First-principles data

Q: What does PBE give for a (100) slab of In2GaTe3 (Immm, orthorhombic) (8.7 Å film)?
A: The surface formation energy is 0.26 J/m2.

Q: What does WC give for MgAlSi4 (P2/m)?
A: The volume is 18.2 A^3/atom.